First-principles data

When He trapped at a vacancy of Ta in NTa (P-62m, #189) (the lowest of the inequivalent Ta sites, He next to 6 N and 2 Ta) is calculated with r2SCAN, the shortest He-N interatomic distance is 2.26 Å, the shortest He-Ta interatomic distance is 2.83 Å and the distance from He to the nearest ideal Ta lattice site (vacant) is 0.00 Å.